Simulation summary

According to GGA-PBEsol, rhombohedral Li₂RbSbCl₆ [No. 148] has an electron effective mass of 0.96 mₑ. According to r²SCAN, Zn4SSe3 [Amm2] (-1.5% uniaxial strain along [010]) has an electron effective mass of 0.15 mₑ. At the GLLB-SC level, CO$_2$ [P4$_2$/mnm] (under 0.5 GPa pressure) shows an electron effective mass of 0.78 mₑ. According to GGA-PBEsol, SiSn [I$\bar{4}$] ((001) plane strained biaxially by -1.6%) (remark: doubtful: the gap is so narrow that the bands may be inverted) has an electron effective mass of 0.25 mₑ. At the GLLB-SC level, SiP$_2$O$_6$F$_2$ [P$\bar{3}$] shows an electron effective mass of 0.61 mₑ. According to HSE06, C$_4$MnNS$_5$ [C2/c] (under 1 GPa pressure) has an electron effective mass of 1.91 mₑ. At the rVV10 level, Ga$_2$S$_3$ [Cm] (+1.6% uniaxial deformation along [001]) shows an electron effective mass of 0.29 mₑ. According to HSE06+D3, C4H8N2O3 [P21] (at 2 GPa) has an electron effective mass of 2.72 mₑ. At the r²SCAN level, MnBr$_2$ [P4/nbm] shows an electron effective mass of 0.53 mₑ. According to vdW-DF, C$_{11}$H$_{20}$N$_2$Se$_3$ [P1] (remark: doubtful) has an electron effective mass of 3.79 mₑ. At the r²SCAN level, MgPtF6 [P-31c] (remark: doubtful) shows an electron effective mass of 2.28 mₑ. According to GGA-PBEsol, BiO$_2$ [C2/c] has an electron effective mass of 0.61 mₑ. At the GGA-PBEsol level, BeHg$_3$S$_4$ [P$\bar{4}$3m] shows an electron effective mass of 0.08 mₑ. According to HSE06+D3, C$_8$H$_{12}$S$_4$ [P$\bar{1}$] (under 1 GPa pressure) (remark: doubtful) has an electron effective mass of 1.86 mₑ. At the r2SCAN+D3(BJ) level, C$_4$H$_4$Cl$_2$ [P$\bar{1}$] shows an electron effective mass of 1.24 mₑ. At the r²SCAN level, Fr$_3$CuAg$_2$As$_2$ [C2/m] shows an electron effective mass of 0.32 mₑ. According to HSE06, Pb$_3$Sn$_2$HgS$_6$ [C2/m] (remark: doubtful) has an electron effective mass of 0.20 mₑ. At the r²SCAN level, InAl$_5$P$_6$ [C222] ((001) plane strained biaxially by -1.5%) shows an electron effective mass of 0.34 mₑ. According to LDA, RbTe [Pbam] (+1.6% uniaxial strain along [100]) (remark: doubtful) has an electron effective mass of 0.91 mₑ. At the rVV10 level, C$_4$H$_{10}$N$_2$O$_4$ [Pccn] ((010) plane strained biaxially by -1%) shows an electron effective mass of 3.42 mₑ. At the SG4 level, XeBr$_2$ [I4/mmm] (remark: doubtful) shows an electron effective mass of 0.89 mₑ. According to GGA-PBEsol, Cs2NiTeO6 [P-3m1] (remark: doubtful) has an electron effective mass of 5.21 mₑ. According to r2SCAN+D3(BJ), Ga2SeS [P21/m] has an electron effective mass of 0.19 mₑ. At the r²SCAN level, GeSiO$_4$ [Fdd2] (uniaxial ε_[001] = +3%, ε$_⊥$ = 0) shows an electron effective mass of 0.49 mₑ. At the mBJ level, Na$_5$H$_4$F [R$\bar{3}$m] ((0001) plane strained biaxially by -0.5%) shows an electron effective mass of 0.66 mₑ. According to GGA-PBEsol, Tl$_2$LiAgBr$_2$Cl$_2$ [Pmm2] has an electron effective mass of 0.55 mₑ. According to TASK, K$_4$Te$_3$Se [Pm] (remark: doubtful) has an electron effective mass of 1.42 mₑ. According to r²SCAN, BaPb$_2$Sc$_4$O$_9$ [R$\bar{3}$m] has an electron effective mass of 0.37 mₑ. According to r²SCAN, SrCa$_2$MoN$_4$ [Pmn2$_1$] (under 8 GPa pressure) (remark: doubtful) has an electron effective mass of 1.62 mₑ. At the GGA-PBEsol level, MgCd2Hg2S5 [R3m] (at 4 GPa) shows an electron effective mass of 0.08 mₑ. According to r2SCAN+D3(BJ), XeCl$_4$ [I4/m] (under 4 GPa pressure) has an electron effective mass of 0.58 mₑ. At the r²SCAN level, orthorhombic tridymite (SiO$_2$) [C222$_1$] (+2% uniaxial deformation along [100]) shows an electron effective mass of 0.56 mₑ. In the lab, SiO2 (amorphous) shows an electron mass of 0.5 m_e (film, tunnelling effective mass, thermally grown thin oxide, Fowler-Nordheim tunnelling).